First-principles data

freestanding (001)-oriented HfO₂ thin film 4 cation layers thick, cut from the ferroelectric orthorhombic Pca2_1 phase, polarization along c, 1 OH⁻ adsorbed on the positive surface and 1 H⁺ on the negative surface per 26 Å² cell by r2SCAN+rVV10 (remark: not checked against measurements) => mean bond length of O bound to 2 cations (at the polarization's positive face) 1.99 Å, mean Bader charge of O bound to 2 cations (at the polarization's positive face) -1.28 e, mean bond length of O bound to 4 cations (at the polarization's positive face) 2.20 Å, mean Bader charge of O bound to 4 cations (at the polarization's positive face) -1.36 e, mean bond length of OH bound to 2 cations (at the polarization's positive face) 2.23 Å, mean Bader charge of OH bound to 2 cations (at the polarization's positive face) -0.70 e
slab model of the orthorhombic Pbcn ZrO₂ (100) surface (free-standing, 6 cation layers), indices based on a 5.0 × 5.6 × 5.2 Å unit cell, +3% in-plane biaxial strain, no adsorbates by r2SCAN+rVV10 (remark: not checked against measurements; the Pbcn crystal isn't quite a minimum) => mean bond length of O bound to 2 cations (at the surface) 1.97 Å, mean Bader charge of O bound to 2 cations (at the surface) -1.23 e, mean bond length of O bound to 3 cations (at the surface) 2.10 Å, mean Bader charge of O bound to 3 cations (at the surface) -1.32 e